We ran HSE06 hybrid DFT on monoclinic Zr₄ON₃F₅ (space group P2₁/c) and found that its calculated VBM–CBM gap is 3.62 eV.
When orthorhombic SrTi₃Bi₄ (space group Fmmm) is calculated with r2SCAN+rVV10, the calculated VBM–CBM gap is 0.00 eV.
We ran HSE06 hybrid DFT on orthorhombic CaY₂Se₄ (space group Cmcm) and found that its calculated VBM–CBM gap is 1.72 eV.
We ran r2SCAN meta-GGA on Fe2Ni9Sn (space group P4/mmm) and found that its calculated VBM–CBM gap is 0.00 eV.
When orthorhombic YPd₄Sn (space group Pbam) is calculated with r2SCAN meta-GGA, the calculated VBM–CBM gap is 0.00 eV.
We ran r2SCAN meta-GGA on cubic ScZrRuRh (space group F4̄3m) and found that its calculated VBM–CBM gap is 0.00 eV.
We ran r2SCAN meta-GGA on orthorhombic WRhPd (space group Cmcm) and found that its calculated VBM–CBM gap is 0.00 eV.
We ran HSE06 hybrid DFT on ScRuRhSi2 (space group I-4m2) and found that its calculated VBM–CBM gap is 0.00 eV.
We ran r2SCAN+U on triclinic ZnIn₂VO₆ (space group P1) and found that its calculated VBM–CBM gap is 1.25 eV.
When Tl2UCl6 (space group P21/c) is calculated with HSE06 hybrid DFT, the calculated VBM–CBM gap is 3.27 eV.
When monoclinic Rb₂FePu₃O₁₂ (space group C2/m) is calculated with HSE06 hybrid DFT, the calculated VBM–CBM gap is 2.16 eV.
When C5H6CdCl3N3O2 (space group C2/c) is calculated with HSE06 hybrid DFT, the calculated VBM–CBM gap is 3.37 eV.
When rhombohedral Y₈Te₄SeS₃ (space group R3̄m) is calculated with HSE06 hybrid DFT, the calculated VBM–CBM gap is 0.00 eV.
We ran HSE06 hybrid DFT on orthorhombic ScSI (space group Pmmn) and found that its calculated VBM–CBM gap is 2.64 eV.
When CsBiCrCl6 (space group C2) is calculated with HSE06 hybrid DFT, the calculated VBM–CBM gap is 3.26 eV.
When monoclinic Y₃AsTe₂ (space group C2/m) is calculated with HSE06 hybrid DFT, the calculated VBM–CBM gap is 0.00 eV.
When monoclinic C₁₅H₂₀O₄ (space group P2₁) is calculated with r2SCAN+rVV10, the calculated VBM–CBM gap is 4.03 eV.
We ran HSE06 hybrid DFT on triclinic C₁₀H₂F₄O₂S (space group P1̄) and found that its calculated VBM–CBM gap is 4.15 eV.
When orthorhombic Ba₂SeS (space group Pmmn) is calculated with HSE06 hybrid DFT, the calculated VBM–CBM gap is 2.89 eV.
When KScPuCl6 (space group P-31c) is calculated with HSE06 hybrid DFT, the calculated VBM–CBM gap is 1.09 eV.
We ran r2SCAN meta-GGA on monoclinic Sr₃EuN₂Cl₂ (space group Cm) and found that its calculated VBM–CBM gap is 0.07 eV.
We ran r2SCAN+U on Cr2PaNpO8 (space group C2) and found that its calculated VBM–CBM gap is 0.47 eV.
We ran r2SCAN meta-GGA on Y3GeS2 (space group Immm) and found that its calculated VBM–CBM gap is 0.00 eV.
We ran HSE06 hybrid DFT on monoclinic C₁₂H₁₂N₂O₂S₂ (space group P2₁/c) and found that its calculated VBM–CBM gap is 3.83 eV.